At the r2SCAN with HSE06 band edges level, a molybdenum interstitial defect in cubic boron arsenide in F$\bar{4}$3m (remark: a lower state may be missing; less sure for a partly filled d or f shell; a charge may not be stable) shows a transition level above valence band (+2/+1) of 0.08 eV and a transition level below conduction band (+2/+1) of 1.75 eV.
According to r2SCAN+rVV10 with HSE06 band edges, tin replacing boron in h-boron nitride (remark: the host's gap may be too narrow; this method missed its lab check) has a transition level above valence band (+1/0) of 2.23 eV, a transition level below conduction band (+1/0) of 3.29 eV, a transition level above valence band (0/-1) of 2.72 eV and a transition level below conduction band (0/-1) of 2.79 eV.
According to DD-RSH-CAM, carbon replacing oxygen in magnesium aluminate spinel in Fd$\bar{3}$m (remark: the host's gap may be too wide) has a transition level above valence band (+4/+3) of 3.55 eV, a transition level below conduction band (+4/+3) of 5.69 eV, a transition level above valence band (+1/0) of 4.50 eV, a transition level below conduction band (+1/0) of 4.74 eV, a transition level above valence band (0/-1) of 5.61 eV and a transition level below conduction band (0/-1) of 3.62 eV.
At the HSE06 hybrid DFT level, barium replacing silicon in α-silicon nitride in P31c (substitutional on Wyckoff letter c (multiplicity 6), nitrogen coordination number 4, mean neighbour distance 1.74 Å) (remark: the host's gap may be too narrow) shows a transition level above valence band (0/-2) of 2.79 eV and a transition level below conduction band (0/-2) of 3.34 eV.